Computed values

DD-RSH-CAM predicts that Cl_O in monoclinic zirconium(IV) oxide (P2₁/c, No. 14) (Wyckoff position 4e, coordinated by 3 Zr and 1 O at an average distance of 2.21 Å) has a dNN(Cl–Zr) at q = +1 of 2.43 Å, a distance of the Cl atom from the lattice site, charge +1 of 0.68 Å, a dNN(Cl–Zr) at q = 0 of 2.40 Å, a distance of the Cl atom from the lattice site, charge 0 of 0.85 Å, a dNN(Cl–Zr) at q = -1 of 2.41 Å and a distance of the Cl atom from the lattice site, charge -1 of 1.01 Å.